{"formula": "monoclinic HfO2", "case": "phosphorus at the hafnium position (P_Hf), net magnetization 0 μB (q = +1), 1 μB (q = 0), metastable geometry for q = 0", "xc": "r²SCAN", "remark": "one charge is never the lowest (negative U); this method missed its lab check", "donor level (+1/0) above Ev [eV]": 4.32, "donor level (+1/0) below Ec [eV]": 0.26}
{"formula": "4H-SiC", "sg": "P63mc", "case": "Ag on Si's site, on the hexagonal site of Si, net spin 3 μB at charge 0 and 2 μB at charge -1", "xc": "r²SCAN", "remark": "the spin is unsure; this method missed its lab check", "acceptor level (0/-1) above Ev [eV]": 1.17, "acceptor level (0/-1) below Ec [eV]": 1.43}